DFT results

Q: What does r2SCAN+SOC give for the (010) surface of Rh5Sn [Cmmm] (11.6 Å film)?
A: The density of states within about 0.2 eV of the Fermi energy is 1.231 states/eV per atom.

Q: What does HSE06 give for a Bi_Ge center (site 2 of 3) in SnGeSe₂ [P3m1, #156] (1 in 9)?
A: The theoretical energy separation between the highest filled and lowest empty states is 0.000 eV.

Q: What does PBEsol give for a (11-20)-oriented surface of Sc-Cu-Zn-Al compound Sc₄Cu₂ZnAl [R-3m, #166] (9.3 Å film)?
A: The density of states within about 0.2 eV of the Fermi energy is 1.037 states/eV per atom.

Task: estimate the PBEsol result for a neutral V_Zn center in Ca-Pt-Zn compound Ca₃Pt₇Zn₂ [C2/m, #12] (36-atom cell).
Answer: density of states within about 0.4 eV of the Fermi energy 0.526 states/eV per atom